Simulation summary

Crystal	System	Method	Remark	Adsorbate-induced vacuum level shift relative to the adsorbate-free surface [eV]
clean monoclinic ZrO₂(1̄11) surface	intact adsorbed Si2Cl6, adsorption density 0.75 nm⁻²	r2SCAN on r2SCAN+rVV10 geometries	at best metastable, as a reacted form is lower	0.80
bare Si₀.₅Ge₀.₅(100) in the p(2×2) buckled-dimer reconstruction	intact adsorbed HCOOH, adsorption density 0.82 nm⁻²	r2SCAN on r2SCAN+rVV10 geometries	one random arrangement of the alloy	-0.69
amorphous HfO₂ bearing 6.7 fluorine atoms per square nanometer	intact adsorbed CO2, adsorption density 0.84 nm⁻²	r2SCAN on r2SCAN+rVV10 geometries	one small patch, and a learned potential made the glass; the surface is metastable, as it has a lower form; a bond of the surface opens	-0.23
α-cristobalite SiO₂(101) surface with 2.4 OSi(CH3)3 and 2.4 OH groups per nm²	intact adsorbed GaCl3, adsorption density 0.61 nm⁻²	r2SCAN on r2SCAN+rVV10 geometries	one of several forms of this termination	0.49
bare TiO₂ rutile (110) surface	adsorbed product of the step MeOH → OMe* + H* (MeOH dissociates at a bond to H), adsorption density 0.87 nm⁻²	r2SCAN on r2SCAN+rVV10 geometries	the product may have lower forms	-0.62
adsorbate-free Si(100) with buckled Si-Si dimers in a p(2×2) arrangement	reacted MoO2Cl2 (split into ClMoO2 (on Si) and Cl (on Si)), adsorption density 0.85 nm⁻²	r2SCAN on r2SCAN+rVV10 geometries	other products may be lower	0.19
hydroxylated wurtzite ZnO(0001) with a bridging OH density of 5.6 × 10¹⁴ cm⁻²	reacted TaCl5 (split into Cl4Ta (on O and Zn) and Cl (on Zn)), adsorption density 0.92 nm⁻²	r2SCAN on r2SCAN+rVV10 geometries	the slab has an unscreened polarization field; other products may be lower	2.78
amorphous InGaZnO₄ bearing 6.9 OH groups per square nanometer	adsorbed product of the step O-SnMe(NMe2)2* + H2O → O-SnMe(NMe2)(OH)* + HNMe2 (earlier: SnMe(NMe2)3 binds at O-H and loses NMe2 as HNMe2), adsorption density 0.86 nm⁻²	r2SCAN on r2SCAN+rVV10 geometries	one small patch, and a learned potential made the glass; the surface is metastable, as it has a lower form; the product may have lower forms	-0.61
Ge(100)-(2×1) slab with one OH at the same end of every dimer in a row and one H at the opposite end	adsorbed product of the step O-H* + ZrCl4 → O-ZrCl3* + HCl, adsorption density 0.78 nm⁻²	r2SCAN on r2SCAN+rVV10 geometries	the product may have lower forms	0.84
bare β-Ga2O3(010)	reacted SiH2Cl2 (split into SiH2 (on O) and 2 × Cl (on Ga)), coverage 0.73 per nm²	r2SCAN on r2SCAN+rVV10 geometries	the surface is metastable, as it has a lower form; other products may be lower	-0.01
bare (101̄0) β-Si₃N₄	reacted aniline (split into C6H6N (on Si) and H (on N)), adsorption density 0.76 nm⁻²	r2SCAN on r2SCAN+rVV10 geometries	other products may be lower	-1.34